Q: What does LDA on r2SCAN+rVV10 geometries give for a freestanding (010)-oriented antipolar Pbca HfO₂ thin film with a thickness of 6 cation layers (orientation referred to a 10.0 Å × 5.2 Å × 5.0 Å cell, in-plane strain εxx = εyy = +1.5%, uncovered faces) (remark: not checked against measurements)?
A: The surface energy (mean of both faces, relative to the equally strained crystal) is 1.9 J/m2, the energy relative to the bulk monoclinic (P21/c) phase without strain is 576.5 meV per cation, the energy of the equally strained crystal that it was cut from relative to the bulk monoclinic (P21/c) phase without strain is 67.7 meV per cation and the magnitude of the difference between its faces' vacuum levels is 0.00 eV.

Task: estimate the r2SCAN on r2SCAN+rVV10 geometries result for a free-standing (100) film of 2 cation layers cut from β (C2/m) Ga2O3 (indexed on a 12.2 × 3.0 × 5.8 Å cell, bare) (remark: not checked against measurements).
Answer: surface energy (mean of both faces) 0.6 J/m2, energy relative to the bulk β (C2/m) phase 346.5 meV per cation and magnitude of the difference between its faces' vacuum levels 0.00 eV

Q: What does PBEsol on r2SCAN+rVV10 geometries give for a free-standing (111) film of 2 cation layers cut from polar orthorhombic (Pca21) Hf0.5Zr0.5O2 (polar axis c, Hf and Zr in alternate planes, 1×2 cell, with 1 × (O²⁻ added on the positive face and O²⁻ taken off on the negative face) per 91 Å² cell) (remark: not checked against measurements; it may have no barrier to the lower form; only metastable)?
A: The surface energy (mean of both faces) is 1.4 J/m2, the energy relative to the bulk monoclinic (P21/c) phase is 1079.6 meV per cation, the energy change from the bare film (per pair of charges put on the faces, negative if favorable) is 2.376 eV and the vacuum level at the polarization's positive face minus that at its negative face is 0.38 eV.

Q: What does LDA on r2SCAN+rVV10 geometries give for the 5-cation-layer rutile (P42/mnm) TiO₂(100) slab in vacuum (clean surface) (remark: not checked against measurements)?
A: The surface energy (mean of both faces) is 1.1 J/m2 and the magnitude of the difference between its faces' vacuum levels is 0.00 eV.

In experiments on Cu (Fm-3m), the mean surface energy is 1.67 J/m².
Task: estimate the RPBE on rescaled PBEsol geometries result for a (650)-oriented copper surface (space group Fm3̄m) (stepped surface with (110) terraces, unreconstructed) (remark: not checked against measurements).
Answer: surface energy 1.3 J/m2

Task: estimate the optB88-vdW//rev-vdW-DF2 result for a (111)-oriented rhodium monosilicide surface (space group Pnma) (outer planes as cut: Rh/Rh/Si/Rh at depths of 0.0/0.2/1.1/1.2 Å, axes: 5.6 × 3.1 × 6.4 Å) (remark: not checked against measurements).
Answer: surface energy (at mid-range chemical potentials) 2.0 J/m2

Q: What does rev-vdW-DF2 give for a (201)-oriented titanium monosilicide surface (space group Pnma) (outer planes as cut: Ti/Ti/TiSi/Si at depths of 0.0/0.1/0.7/1.3 Å, axes: 6.5 × 3.6 × 5.0 Å) (remark: not checked against measurements)?
A: The surface energy (at mid-range chemical potentials) is 2.8 J/m2, the surface energy (Si-poor limit) is 2.8 J/m2 and the surface energy (Si-rich limit) is 2.9 J/m2.

Task: estimate the r2SCAN on r2SCAN+rVV10 geometries result for a free-standing (10-10) film of 12 cation layers cut from α (corundum, R-3c) Al2O3 (indexed on a 4.8 × 4.8 × 13.0 Å cell, with 3 NH3 taken up on each face per 62 Å² cell) (remark: not checked against measurements).
Answer: surface energy (mean of both faces, relative to the crystal and free NH3 at 0 K) 1.2 J/m2, energy relative to the bulk α (corundum, R-3c) phase and free NH3 at 0 K 192.3 meV per cation and energy change from the bare film (per NH3 taken up, negative if favorable) -1.536 eV

Task: estimate the r2SCAN+rVV10 on rescaled PBEsol geometries result for a (113)-oriented titanium(III) nitride surface (space group Fm3̄m) (unreconstructed stepped surface with N-terminated (111) terraces, edge termination favoured by PBEsol at midpoint chemical potentials, minimum coordination number 3 (on N), N-deficient by 0.33 atoms per period vs. bulk and terraces) (remark: not checked against measurements).
Answer: surface energy (chemical potentials midway between the pure elements' limits) 2.7 J/m2

Q: What does r2SCAN on r2SCAN+rVV10 geometries give for a free-standing ZrO₂ slab (parent phase: polar orthorhombic Pca21, orientation: (010), cation layers: 6) (P ∥ c, 2 × (O → 2 F) per face, 27 Å² cell) (remark: not checked against measurements; it may have no barrier to the lower form; only metastable)?
A: The surface energy (mean of both faces, relative to the crystal and free HF and H2O at 0 K) is -1.1 J/m2, the energy relative to the bulk monoclinic (P21/c) phase and free HF and H2O at 0 K is -268.6 meV per cation, the energy change from the bare film (per O replaced by 2 F, taking up HF and giving off H2O, negative if favorable) is -2.514 eV and the magnitude of the difference between its faces' vacuum levels is 1.82 eV.

Task: estimate the LDA on rescaled PBEsol geometries result for a (113)-oriented cobalt disilicide surface (CaF₂ structure, non-reconstructed, cut off-axis from (111), complete Si–Co–Si sandwich atop each terrace, step-edge termination of minimum PBEsol energy midway between the Si-rich and Co-rich limits, fewest neighbors on Si (5), 1 more Si per edge repeat than bulk and terraces account for) (remark: not checked against measurements).
Answer: surface energy (chemical potentials midway between the pure elements' limits) 2.2 J/m2

Task: estimate the RPBE//rev-vdW-DF2 result for a (210)-oriented cobalt monosilicide surface (space group P2₁3) (outer planes as cut: Co/Si/Si/Co at depths of 0.0/0.1/0.2/0.3 Å) (remark: not checked against measurements).
Answer: surface energy 2.5 J/m2

Task: estimate the one-shot HSE06 on r2SCAN+rVV10 orbitals and geometries result for a self-standing CeO₂(111) film of 8 cationic layers derived from the bulk Fm-3m fluorite structure (clean surface) (remark: not checked against measurements).
Answer: surface energy (mean of both faces) 0.8 J/m2 and energy relative to the bulk cubic (fluorite, Fm-3m) phase 158.7 meV per cation

Task: estimate the r2SCAN+rVV10//rev-vdW-DF2 result for a (310)-oriented copper dialuminide surface (space group I4/mcm) (outer planes as cut: Cu2/Al/Al/Al at depths of 0.0/0.3/0.4/1.6 Å, axes: 6.0 × 6.0 × 4.9 Å) (remark: not checked against measurements; in this method the crystal is unstable against its neighbouring phases).
Answer: surface energy (at mid-range chemical potentials) 1.8 J/m2

Task: estimate the optB88-vdW//rev-vdW-DF2 result for a (102)-oriented iridium monosilicide surface (space group Pnma) (outer planes as cut: Si/Ir/Si/Si at depths of 0.0/0.3/0.4/0.7 Å, axes: 5.6 × 3.3 × 6.3 Å) (remark: not checked against measurements).
Answer: surface energy (at mid-range chemical potentials) 2.2 J/m2

Task: estimate the rev-vdW-DF2 result for a (100)-oriented pentamolybdenum trisilicide surface (space group I4/mcm) (outer planes as cut: Mo2/Si2/Mo2/Mo2Si2 at depths of 0.0/0.6/1.4/2.2 Å, axes: 9.7 × 9.7 × 4.9 Å) (remark: not checked against measurements).
Answer: surface energy 3.0 J/m2

Q: What does PBEsol on r2SCAN+rVV10 geometries give for the 10-cation-layer rutile (P42/mnm) GeO₂(001) slab in vacuum (clean surface) (remark: not checked against measurements)?
A: The surface energy (mean of both faces) is 2.2 J/m2, the energy relative to the bulk rutile (P42/mnm) phase is 521.8 meV per cation and the magnitude of the difference between its faces' vacuum levels is 0.01 eV.

Task: estimate the rev-vdW-DF2 result for the (10-13) surface of VSi2 (space group P6222) (outer planes as cut: V2/Si/Si2/V at depths of 0.0/0.3/0.6/0.9 Å) (remark: not checked against measurements).
Answer: surface energy (at mid-range chemical potentials) 2.9 J/m2, surface energy (Si-poor limit) 2.8 J/m2 and surface energy (Si-rich limit) 3.0 J/m2

Q: What does r2SCAN on r2SCAN+rVV10 geometries give for a free-standing (110) film of 10 cation layers cut from rock salt (Fm-3m) MgO (at +2% biaxial strain, bare) (remark: not checked against measurements)?
A: The surface energy (mean of both faces, relative to the equally strained crystal) is 2.5 J/m2, the energy relative to the bulk rock salt (Fm-3m) phase without strain is 409.7 meV per cation, the energy of the equally strained crystal that it was cut from relative to the bulk rock salt (Fm-3m) phase without strain is 14.7 meV per cation and the magnitude of the difference between its faces' vacuum levels is 0.00 eV.

Q: What does one-shot HSE06 on r2SCAN+rVV10 orbitals and geometries give for the 7-cation-layer rutile (P42/mnm) SnO₂(101) slab in vacuum (clean surface) (remark: not checked against measurements)?
A: The surface energy (mean of both faces) is 1.6 J/m2 and the energy relative to the bulk rutile (P42/mnm) phase is 397.6 meV per cation.

Task: estimate the r2SCAN+rVV10//rev-vdW-DF2 result for a (101)-oriented nickel monosilicide surface (space group Pnma) (outer planes as cut: Ni/Ni/Ni/Ni at depths of 0.0/0.1/1.4/1.5 Å, axes: 5.2 × 3.4 × 5.6 Å) (remark: not checked against measurements).
Answer: surface energy (at mid-range chemical potentials) 4.0 J/m2

Q: What does DFT (PBEsol) give for a (430)-oriented ruthenium monoaluminide surface (space group Pm3̄m) (unreconstructed, vicinal to (110), second most stable step-edge termination (PBEsol, mid-range chemical potentials), lowest-coordinated atom 8-fold Ru, deficit of 0.5 Al atoms per period relative to bulk plus terraces) (remark: not checked against measurements)?
A: The surface energy (chemical potentials midway between the pure elements' limits) is 3.0 J/m2.

Q: What does r2SCAN+rVV10 give for a free-standing wurtzite (P6_3mc) ZnO(112̄0) slab with 10 cation layers (bare slab subjected to a biaxial strain of -2%) (remark: not checked against measurements)?
A: The surface energy (mean of both faces, relative to the equally strained crystal) is 1.4 J/m2, the energy relative to the bulk wurtzite (P63mc) phase without strain is 257.7 meV per cation, the energy of the equally strained crystal that it was cut from relative to the bulk wurtzite (P63mc) phase without strain is 10.0 meV per cation and the magnitude of the difference between its faces' vacuum levels is 0.02 eV.